First-principles data

monoclinic CuPt₂S₄ [No. 10]
functional: DFT-r2SCAN
modulus of elasticity in shear: 44 GPa
Young's modulus (Y): 116 GPa

triclinic K₂Ba₈O₈(O₂) [No. 1]
functional: r²SCAN+rVV10
modulus of elasticity in shear: 25 GPa
Young's modulus (Y): 64 GPa

orthorhombic HoNiGa₄ [No. 63], (112)-oriented surface, treated as non-magnetic
functional: DFT-r2SCAN
work function: 4.2 eV

monoclinic Cs₃Bi₇Se₁₂ [No. 8]
functional: r²SCAN+rVV10
enthalpy of formation: -0.7 eV per atom

TaP [I41md]
functional: DFT-r2SCAN
mass density: 11.19 g/cm³
E_hull (compound itself excluded from the hull): -189 meV/atom
atomisation energy per atom: 6.70 eV per atom
DOS at the Fermi level: 0.04 per eV per atom
measured: density = 11.15 g/cm³ (tetragonal, theoretical density)

hexagonal ErPdZn [No. 189]
functional: DFT-r2SCAN
remark: 4f moments left out
net spin moment: 0.0 μ_B/atom

hexagonal ScPdGe [No. 189]
functional: r²SCAN+rVV10
net spin moment: 0.0 μ_B/atom

InWO4 [P-1]
functional: DFT-r2SCAN
mass density: 8.41 g/cm³
E_hull (compound itself excluded from the hull): 45 meV/atom
atomisation energy per atom: 5.66 eV per atom

NaCl-type SnTe
functional: r²SCAN+rVV10
mass density: 6.41 g/cm³
E_hull (compound itself excluded from the hull): -42 meV/atom
atomisation energy per atom: 3.24 eV per atom
measured: density = 6.445 g/cm³ (β, cubic), cohesive energy = 568 kJ/mol (heats of formation)

orthorhombic HfIrCu [No. 74], (211)-oriented surface
functional: DFT-r2SCAN
surface formation energy: 2.1 J/m2

tetragonal DyIr₂Si₂ [No. 129]
functional: DFT-r2SCAN
volume per atom: 17 Å3/atom

Sc7Ir2S2 [Imm2]
functional: DFT-r2SCAN
enthalpy of formation: -1.2 eV per atom

monoclinic Ba₇Fe₇F₃₄ [No. 12]
functional: r²SCAN+U
remark: the magnetic order is undecided
net spin moment: 0.1 μ_B/atom

Cu2CdSnTe3Se [Cm]
functional: DFT-r2SCAN
modulus of elasticity in shear: 21 GPa
Young's modulus (Y): 55 GPa

Co2AlSi2 [P-3m1]
functional: r²SCAN, from the Fermi surface
average unscreened plasma frequency: 4.50 eV

hexagonal CaNiAl₉ [No. 194], (11-21)-oriented surface, treated as non-magnetic
functional: DFT-r2SCAN
work function: 4.0 eV